Formula, Method, Remark, Migration barrier of the Ni interstitial or interstitialcy (along [22-1]) [eV]
Ni diffusion along the Σ9 (114)[1-10] symmetric tilt grain boundary in bcc W, GGA-PBEsol, the same calculation in r2SCAN missed its lab check; may depend on the cell's width, 4.29